Simulation summary

Crystal & Space group & Method & Density of states effective mass for electrons [mₑ] & Effective density of states in the conduction band at 300 K [per cm³] & Energy offset of the second conduction band from the first [eV] & mh* [mₑ] & Hole DOS effective mass [mₑ] & NV (300 K) [per cm³] \\
\hline
AuAg3S2 & R32, no. 155 & DFT-r2SCAN & 1.3 & 3.7e+19 & 0.36 & 0.90 & 1.6 & 4.9e+19 \\